{"formula": "Bi2Se", "sg": "P-3m1, No. 164", "case": "(0001)-plane biaxial strain: +0.5%", "xc": "GFN1-xTB (tight binding)", "remark": "doubtful: it relaxed to a cell whose proportions differ from the given one's by over 8%", "energy relative to the unstrained cell [meV/atom]": 0.052, "mean in-plane stress, positive in tension [GPa]": 0.191}